Computed values

According to optB88-vdW, the (10-10) surface of Ti2NbCN2 in P-3m1 (7.9 Å film) has an E_vac − EF of 4.15 eV.
According to revTPSS, Al2Sn2TiW in #9 (remark: doubtful: it includes the strain energy of another functional's geometry) has an energy relative to the composition-weighted average of TiWSn4 and TiWAl4 in their Fdd2 forms of 23.34 meV per atom.
At the PBEsol level, the (10-10) facet of hcp palladium (7.1 Å slab) shows a specific surface energy of 1.69 J m-2. As measured, Pd (fcc, Fm-3m) has a mean surface energy of 2.1 J/m².
At the PBEsol level, neutral V_Al in ordered ScGa0.5Al0.5O3 in #146 (supercell size: 40 atoms) shows a net magnetic moment of the simulation cell (spin only) of 3 μ_B and a largest local spin magnetic moment μ_spin of 0.350 μ_B.
At the PET-MAD-S 1.6 (machine-learned potential) level, the (11-20) surface of Al2CS in R-3m (9.6 Å film) shows a specific surface energy of 1.69 J m-2.
At the PBEsol level, a slab cut parallel to the (100) plane of indium (≈8 Å thick, In → Al substitution at the outermost In sites) (remark: doubtful) shows a D(E) averaged from about 0.2 eV below to about 0.2 eV above EF of 0.470 states/eV per atom.
At the SCAN level, θ-Al2Cu in #140 shows a D(E) averaged from about 0.4 eV below to about 0.4 eV above EF of 0.331 states/eV per atom.
According to PBE, neutral V_Mo in AgC2KMo2 in #187 (24-atom supercell, referenced to the pure elements) has an energy of formation of 2.19 eV.